First-principles data

Q: What does HSE06 on r²SCAN+rVV10 geometries give for m-Hf0.5Zr0.5O2 (space group P21/c) with substitutional Al at 6.25% of cation sites and Cl at 3.12% of anion sites (fully relaxed, single Hf15Zr15Al2O62Cl2 SQS) (remark: not checked against measurements)?
A: The energy relative to the polar Pca21 phase is -60.6 meV per formula unit.

Task: estimate the r²SCAN ΔSCF on r²SCAN+rVV10 geometries result for an N atom (in C2H5N; bonded to 2 C, and to Cu of the surface) of the adsorbed product of the step NMe2* → MeN=CH2* + H* (earlier: NMe2 is adsorbed alone) on bare Cu(111) (coverage 1.14 per nm²) (remark: not checked against measurements; the product may have lower forms).
Answer: core-level N 1s binding-energy shift (relative to N bonded to H and 2 C in gaseous HNMe2, after adding the adsorbate-free surface's work function) -0.91 eV, initial-state part of the N 1s shift (relative to N bonded to H and 2 C in gaseous HNMe2, after adding the adsorbate-free surface's work function) 3.05 eV and final-state (screening) part of the N 1s shift (relative to N bonded to H and 2 C in gaseous HNMe2, after adding the adsorbate-free surface's work function) -3.96 eV

Task: estimate the HSE06 result for a Fe_Ti center in rutile TiO2 (charge -1, spin 5/2, about D2h symmetry, nucleus: O with 2 Ti at 1.90 to 1.92 Å and 1 Fe at 2.00 Å, 2.0 Å from the atom with the most spin, mean of 4 alike).
Answer: isotropic ¹⁷O hyperfine coupling a -10.8 MHz, axial ¹⁷O hyperfine coupling b (A∥ = a + 2b) -2.26 MHz, quadrupole coupling eQVzz/h of ¹⁷O 1.89 MHz, field-gradient asymmetry η 0.70, net spin on the atom (in its Voronoi cell) 0.106 electrons and net s spin on the atom (in its PAW sphere) 0.007 electrons

Task: estimate the RPBE on r²SCAN geometries result for Zn on Ni's site in amorphous Ni50Zr50 (mean over sites) (remark: not checked against measurements; a learned potential made the glass; only 1 site gave a value; sites were chosen for an easy hop of the host's atom).
Answer: binding energy to a neighbouring Ni vacancy (positive if they attract) -0.03 eV and barrier to hop into a neighbouring Ni vacancy 0.49 eV

Task: estimate the HSE06 ΔSCF on r²SCAN geometries result for an O atom (neighbours Ga at 1.81 Å (which has 4 O), Ga at 1.83 Å (4 O), Zn at 1.93 Å (4 O); 2.66 Å from the defect) at interstitial H (charge -1; as H on metal; nearest metals In at 1.8 Å, In at 2.2 Å, Ga at 2.7 Å, Zn at 2.8 Å and Ga at 2.9 Å) in amorphous multicomponent oxide with In, Ga and Zn cations in a mole ratio of 2:1:2 (remark: not checked against measurements; a learned potential made the glass; usually not the lowest form at this charge; without the cell's charged background, about 0.2 eV higher per unit of positive charge).
Answer: core-level O 1s binding-energy shift (relative to its element's mean in the defect-free film) 0.28 eV

Task: estimate the r2SCAN result for Mo-doped MgZnO2 (Pmc2₁) with 3.12% of the Mg sites replaced by Mo (6.6×10²⁰ cm⁻³) (ordered alloy, periodic array of neutral dopants, at the undoped r2SCAN lattice, site symmetry 1, no spin-orbit coupling) (remark: not checked against measurements; another form is close in energy, and other methods may prefer it).
Answer: Fermi level above the conduction band edge 0.803 eV

Task: estimate the HSE06 result for near-interfacial O_i defect in an a-Al2O3/a-In3GaZn2O8 stack (2.4 Å into the amorphous In3GaZn2O8 from interface 1, bonded to 2 Ga + 1 O at charge +2, bonded to 2 Ga + 1 Zn at charge -2, Fermi level at the VBM of amorphous In3GaZn2O8, against O2 molecules) (remark: one site in one model; not converged with the cell's size; not checked against measurements).
Answer: formation energy (charge +2) -0.32 eV

Q: What does r²SCAN+rVV10 give for Pca21-phase Hf0.5Zr0.5O2 doped with 3.12% La and 3.12% Gd (cation-site basis) and containing 1.56% compensating O vacancies (O-site basis) (zero stress, one Hf15Zr15LaGdO63 SQS supercell, coherent switching, oxygen moving across the cation planes, Pbcm pathway)?
A: The mean travel of the anions relative to the cations is 0.694 Å and the effective charge of an anion over its travel is -2.03 e.

Task: estimate the r²SCAN-D4//ωB97X-D3(BJ) result for the gas-phase dissociation Se(NH2)(OtBu) → Se(NH2) + OtBu (remark: not checked against measurements).
Answer: bond dissociation energy at 0 K 2.12 eV

Q: What does r²SCAN+rVV10 give for one Sc atom on free-standing monolayer 1H-MoTe2 with one Te vacancy in the upper face (remark: this method missed its lab check)?
A: The binding energy (at its deepest site, against the free atom, positive if bound) is 5.40 eV, the energy relative to the free atom (at the transition state for passing through) is -2.01 eV, the energy relative to bulk Sc (at its deepest site) is -1.20 eV, the energy relative to bulk Sc (at the transition state for passing through) is 2.18 eV, the energy relative to an adatom on the pristine sheet (at its deepest site) is -3.55 eV and the energy relative to an adatom on the pristine sheet (at the transition state for passing through) is -0.16 eV.

Task: estimate the r2SCAN result for TiAl3 (space group I4/mmm) (D022 structure, in tension along [110], other stresses relaxed) (remark: run without spin, though a magnetic state lies lower at the highest stress).
Answer: lowest phonon frequency (over a small supercell's wavevectors without the translations, negative if imaginary, at 15% tensile strain) 1.09 THz

Task: estimate the BEEF-vdW on rescaled rev-vdW-DF2 geometries result for one Pt atom filling a single Ti vacancy 1.1 Å beneath the Si/Ti-terminated (0001) facet of Ti5Si3 (remark: the same calculation in rev-vdW-DF2 missed its lab check on pure metals).
Answer: substitution energy (Pt taken from solid Pt, Ti returned to solid Ti) 0.06 eV and segregation energy (from the like site 3.8 Å deep, negative if this site is favored) -0.12 eV

Task: estimate the r²SCAN+rVV10 result for the reaction O-Co(acac)2* + H2O → O-Co(OH)(acac)* + Hacac (co-reactant's ligand exchange; following O-H* + Co(acac)3 → O-Co(acac)2* + Hacac; the grafted Co is bonded to one O and one OH of the surface) on hydroxylated α-cristobalite SiO2(101) with 4.9 single silanols per nm² (in-plane supercell area 1.63 nm²).
Answer: Bader charge of the reacting Co atom at the transition state 1.56 e

Q: What does rev-vdW-DF2 give for the SiH3N(CH3)2* → SiH2N(CH3)2* + H* step on Ni/Si-terminated NiSi(111) carrying 1.9 preadsorbed N,N'-dimethylacetamidinate (Me-amd) ligands per nm² (1.54 nm² cell, Me-amd: N,N'-dimethylacetamidinate) (remark: this method missed its lab check on clean surfaces' barriers; the layer rearranges into a higher form than its reference, and a lower one may exist; an adsorbed state may be short-lived; the search may have missed a lower arrangement of the layer)?
A: The activation barrier from the adsorbed reactant is 0.34 eV.

Task: estimate the RPBE//r²SCAN+rVV10 result for the reaction Si-H* + Ti(NMe2)4 → Si-NMe2* + TiH(NMe2)3 (ligand's swap with surface hydrogen) on Si(100)-(2×1), with one H on each dimer atom (1.18 nm² cell) (remark: not checked against measurements).
Answer: activation barrier (largest rise from a minimum to a saddle) 1.81 eV, transition-state energy (relative to the separated reactants) 2.26 eV, reverse barrier (largest rise from a minimum to a saddle) 0.33 eV and overall barrier (largest rise from any state to a later one, desorption included) 2.26 eV

Q: What does TASK give for the oxygen interstitial (O_i) in the vicinity of the monolayer MoS2/a-HfO2 interface (0.1 Å into the monolayer MoS2 from interface 1, bonded to 1 S at charge 0, bonded to 1 H + 1 Hf at charge -2) (remark: one site in one model; a metastable level in HSE06; the defect moves or rebonds away from this site; the same calculation in HSE06 missed its lab check)?
A: The transition level above valence band of monolayer MoS2 (-1/-2) is 1.06 eV.